Simulation summary

Si₀.₅Ge₀.₅(100)-(2×1):Cl with one Cl per dimer atom, O atom (bonded to 2 Si of the surface; O-surface Si 1.62 to 1.63 Å) of reacted O3 (split into 2 × O (on Si) and O (on Ge and Si)), coverage 0.82 × 10¹⁴ cm⁻² by HSE06 ΔSCF on r²SCAN+rVV10 geometries (remark: not checked against measurements; one random arrangement of the alloy; other products may be lower) => O 1s binding energy shift relative to O bonded to O in gas-phase O₃ -4.68 eV
S_Si–H complex near the interface of HfO₂/SiO₂ on Si₀.₇₅Ge₀.₂₅(001) strained to Si, 2.5 Å into Si₀.₇₅Ge₀.₂₅ from interface 1 (top (001) face of Si₀.₇₅Ge₀.₂₅, in contact with SiO₂) by HISS (remark: one site in one model; shallow levels aren't counted; includes a wider rearrangement of the stack) => energetically favoured charge state with EF at the top of the Si₀.₇₅Ge₀.₂₅ valence band 1 e, equilibrium charge state with EF at the conduction band edge of Si₀.₇₅Ge₀.₂₅ -1 e
(0001) face of β-Si₃N₄ bearing 6.0 NH₂ and 6.0 NH per 100 Å², reaction N-SiMe(NMe2)2* + NH3 → N-SiMe(NH2)(NMe2)* + HNMe2 (co-reactant's ligand exchange; following N-H* + SiMe(NMe2)3 → N-SiMe(NMe2)2* + HNMe2; the grafted Si is bonded to one NH of the surface), A_cell = 1.50 nm² by rev-vdW-DF2//r²SCAN+rVV10 (remark: not checked against measurements) => reactant adsorption energy (negative if bound) -0.40 eV, net energy change from isolated reactants to isolated products 0.03 eV, E(adsorbed products before desorption) − E(separated reactants) -0.30 eV, gaseous product desorption energy 0.33 eV
amorphous Nb₂O₅ network, reaction Nb-O + H2S → Nb-SH + H-O of one molecule with one Nb-O bond, product state for one 2.01 Å Nb–O bond chosen for a low-energy transition state, attacked Nb bonded to 5 O, leaving O bonded to 2 Nb with a bond angle of 151° by r²SCAN+rVV10 (remark: a learned potential made the glass; other bonds change too; the attacked bond doesn't fully break) => net atomic charge on the attacked Nb (Bader) 2.80 e, Bader effective charge of the departing O atom -1.23 e, atoms-in-molecules (AIM) net charge of the molecule's sulfur -0.48 e, net Bader charge on the transferring H 0.64 e
gas-phase dissociative ionization e⁻ + BMe3(thf) → BMe3⁺ + THF + 2 e⁻, thf: tetrahydrofuran by ωB97M-V//ωB97X-D3(BJ) (remark: not checked against measurements) => 0 K thermochemical limit for the reaction 10.09 eV
bare W₂N(001) crystallizing in the tetragonal β-Mo₂N type, ordered monolayer of the phosphonic acid C4H11O3P (R-PO(OH)2 → RPO3H* + ½ H2, R = butyl), packing density 3.64 molecules/nm², 2 per supercell by rev-vdW-DF2 (remark: this kind of calculation missed its lab check) => z_max(molecules) − z_max(uncoated surface), excluding H atoms 6.8 Å
InGaAs2, recoiling In atom, CuAu-ordered zinc blende structure, bonded to 4 As, 144-atom cell at 0 K, kicked about 3° off [-1-1-1], 67° from pointing at a bonded neighbour, on a line that passes 2.1 Å from the As atom 4.3 Å ahead, one trajectory after a recoil of 9.09 eV by RPBE on r²SCAN geometries (remark: not checked against measurements; may be off, as a trajectory didn't conserve energy well) => max. PE over trajectory frames (perfect lattice taken as zero) 6.19 eV
α-cristobalite SiO₂(101) slab with single (Q3) silanols at a coverage of 4.9 nm⁻², C atom (in C13H17O4Zr; bonded to H, 2 C and Zr; C-C 1.41 to 1.42 Å, C-Zr 2.52 Å; one of 4 alike) of the adsorbed product of the step O-Zr(MeCp)2(OMe)* + O3 → O-Zr(MeCp)(OMe)(MeCpO3)* (earlier: Zr(MeCp)2Me(OMe) binds at O-H and loses Me as CH4), coverage 0.61 × 10¹⁴ cm⁻² by HSE06 ΔSCF on r²SCAN+rVV10 geometries (remark: its lab check passed, but had no case like this; the product may have lower forms) => C 1s BE (vs. E_vac of the adsorbate-free surface, one-point calibration to experiment) 290.70 eV
cubic InAs (indium arsenide) (No. 216), (111) face, slab thickness 21.2 Å, surface cell 1×1, ions relaxed, plane spacing d = 2.65 Å at the cut, as-cut terminations In and As by DFT (r2SCAN) (remark: may depend on the slab's thickness) => workfunction (on the side cut with In outermost) 3.95 eV, workfunction (on the side cut with As outermost) 5.30 eV
wurtzite gallium nitride, defect pair of cadmium replacing gallium and silicon replacing gallium (CdGa–SiGa), charge +1, spin 1/2, about C1 symmetry, nucleus: Ga with 4 N at 1.93 to 1.95 Å, 1.95 Å from the atom with the most spin, the higher in isotropic coupling's size of 2 such by r²SCAN on HSE06 geometries => nuclear quadrupole coupling constant (NQCC) of gallium-69 10.8 MHz, site spin magnetisation (Voronoi-cell integration) -0.005 electrons
oxygen-vacancy–sulfur complex near the interface of an amorphous HfO₂ film on amorphous In₂O₃, z = 5.4 Å into amorphous HfO₂, with z = 0 at interface 1 by TASK (remark: one site in one model; a metastable level in HSE06; the same calculation in HSE06 missed its lab check) => (+2/+1) charge transition level above the a-In₂O₃ VBM 1.49 eV, (+1/0) charge transition level above the a-In₂O₃ VBM 0.36 eV
amorphous Ru50Ti50 by DFT (r2SCAN) (remark: not checked against measurements; a learned potential made the glass) => density 8.17 g/cm³, rough bulk modulus 200 GPa
germanium dangling bond back-bonded to three germanium atoms near the interface of GeO₂ with Ge(001), 1.5 Å into the Ge from interface 2, total charge 0, reaction: Ge• + HCl → Ge-Cl + H by DFT (r2SCAN) (remark: one path at one site in one model; an end point may not be fully relaxed; not checked against measurements) => reaction energy for infinitely separated reactants and products 1.80 eV
S-for-N substitution at a threefold N bonded to three Ga, close to the interface between Si₃N₄ and the polar faces of GaN, depth 1.0 Å in the GaN, N-polar (0001̄) face against Si₃N₄, interface 2 by HISS (remark: one site in one model; a metastable level in HSE06; the carrier is trapped on other atoms nearby; the same calculation in HSE06 missed its lab check) => Fermi level position above the GaN VBM where the stable charge state changes between +1 and 0 1.22 eV
perovskite BaZrO3 with 1 Ba vacancy and 1 O vacancy in 8 formula units, lowest arrangement found, stress-free, space group Amm2, pseudocubic axes a ≤ b ≤ c by PBEsol on r²SCAN+rVV10 geometries (remark: this method missed its lab check) => electronic dielectric constant along a 4.81, relative permittivity at optical frequencies for E ∥ b 4.81, ε∞ along c 4.72
gaseous RuO(CH3CH(CH3)O)F3 by ωB97M-V//ωB97X-D3(BJ) => 2S + 1 of the lowest-energy spin state 1